Computed values

Calculations on Fe substituting for Mg in orthorhombic MgPdPt<sub>2</sub>O<sub>6</sub> in Cmmm with r2SCAN with HSE06 band edges yield an E<sub>ZPL</sub> (electron capture, initial charge +1) of 1.31 eV, a Franck-Condon shift d<sub>FC</sub> for capture of an electron by a center of charge +1 of 0.14 eV, an E<sub>em</sub> (radiative e⁻ capture, initial charge +1) of 1.17 eV and an emission FWHM at room temperature for electron capture in charge state +1 of 0.20 eV. Calculations on the (111) surface of CaCu2O4 in Pmna (ending in O over Cu) with r2SCAN yield a vertical relaxation of surface oxygen (negative towards the centre of the slab) of -0.16 Å. With r2SCAN with HSE06 band edges, we obtain for Ba vacancy in Ba2BiTaO6 in C2/m (in the growth that favours it most) (remark: The perfect crystal gains by a distortion that a defect or a carrier set off in another calculation, so it is probably unstable at 0 K, and these numbers are for the undistorted form) a formation energy E<sub>f</sub> of the defect with charge -2 for a Fermi level at the top of the valence band of 2.68 eV. With r2SCAN, we obtain for a neutral Ba-site vacancy in Ruddlesden–Popper Ba<sub>3</sub>Sn<sub>2</sub>O<sub>7</sub> (Wyckoff 4e, x = 0, y = 0, z = 0.19, barium-rich growth conditions) a ΔE<sub>f</sub> without atomic relaxation of 10.16 eV and a total magnetic moment change ΔM of 2 μ_B.